Simulation summary

zinc-blende ZnTe, substitutional N on the Te site, defect with full tetrahedral symmetry, q = -1 | HSE06 at r2SCAN's lattice | mean N–Zn distance over 4 neighbors of the defect N atom in a 64-site cell with one k-point 1.992 Å